Calculated properties

When c-[C(C(CH)(CH3))CHCHC(CH2)CHCH]* → c-[C(C(C)(CH3))CHCHC(CH2)CHCH]* + H* on Ru(0001) is calculated with r2SCAN+rVV10//rev-vdW-DF2 (remark: the same calculation in rev-vdW-DF2 missed its lab check), the forward activation barrier from the adsorbed reactant is 0.26 eV. When H transfer from adsorbed SiH3 to the Mo/Si-terminated tetragonal MoSi2(110) surface to give SiH2* and H* is calculated with RPBE//rev-vdW-DF2, the forward activation barrier from the adsorbed reactant is 0.23 eV. When ring opening of adsorbed cyclo[CCCCHCHCH] to CCHCHCHCC* on Ir(211) is calculated with rev-vdW-DF2 (remark: this method missed its lab check), the forward activation barrier from the adsorbed reactant is 0.94 eV. When the reaction BH2F* → BHF* + H* on Rh(111) is calculated with RPBE//rev-vdW-DF2 (remark: the path may rise further; only an estimate, as no saddle converged; further bonds break past the saddle; the top lies below the separated reactants or products), the forward activation barrier from the adsorbed reactant is -0.02 eV and the apparent activation energy relative to the gas-phase reactant is 0.01 eV. When dissociation of adsorbed Cu(CH3CH(CH3)NC(CH3)NC(CH3)CH3) into Cu* and CH3CH(CH3)NC(CH3)NC(CH3)CH3* on Cu(111) is calculated with RPBE//rev-vdW-DF2, the forward activation barrier from the adsorbed reactant is 2.33 eV. We ran optB88-vdW//rev-vdW-DF2 on the reaction Co(iPr-dad)2* → Co(iPr-dad)* + iPr-dad* on Al/Co-terminated CoAl(110) (iPr-dad: 1,4-diisopropyl-1,4-diazabutadiene) (remark: the same calculation in rev-vdW-DF2 missed its lab check; DFT didn't follow the whole path) and found that its forward activation barrier from the adsorbed reactant is 0.59 eV and its apparent activation energy relative to the gas-phase reactant is -1.47 eV. We ran r2SCAN+rVV10//rev-vdW-DF2 on the reaction SiCl2N(C(CH3)(NCH3))(CH3)* → Me-amd* + SiCl2* on Ni/Si-terminated NiSi(010) (axes b < a < c) (Me-amd: N,N'-dimethylacetamidinate) (remark: the same calculation in rev-vdW-DF2 missed its lab check) and found that its forward activation barrier from the adsorbed reactant is 0.50 eV. When conversion of the ring species cyclo[C(CH2CH3)(O)CCHCHCHCH]* to cyclo[C(CH2CH3)(O)CCCHCHCH]* with release of H* onto Mo(321) is calculated with rev-vdW-DF2 (remark: this method missed its lab check), the forward activation barrier from the adsorbed reactant is 0.68 eV. When the reaction cyclo[CH(SiH3)CHCHCHCH]* → (Cp)* + SiH3* on Si/Ti-terminated C54-TiSi2(131) (axes a < b < c) is calculated with optB88-vdW//rev-vdW-DF2 (remark: the same calculation in rev-vdW-DF2 missed its lab check), the forward activation barrier from the adsorbed reactant is 0.64 eV and the apparent activation energy relative to the gas-phase reactant is -1.55 eV. When AlH(CH3)2I(ads) → Al(CH3)2I(ads) + H(ads) on Al-terminated γ-TiAl(110) is calculated with rev-vdW-DF2 (remark: this method missed its lab check; an adsorbate has partly split; a reactant or product has no intact minimum), the forward activation barrier from the adsorbed reactant is 0.01 eV. We ran r2SCAN+rVV10//rev-vdW-DF2 on SiHCl3* → SiCl3* + H* on the Si-terminated CoSi2(111) surface (remark: the same calculation in rev-vdW-DF2 missed its lab check) and found that its forward activation barrier from the adsorbed reactant is 0.54 eV and its apparent activation energy relative to the gas-phase reactant is 0.14 eV. We ran RPBE//rev-vdW-DF2 on HCO* → CH* + O* on the Al-terminated Al3Ti(110) surface and found that its forward activation barrier from the adsorbed reactant is 0.15 eV.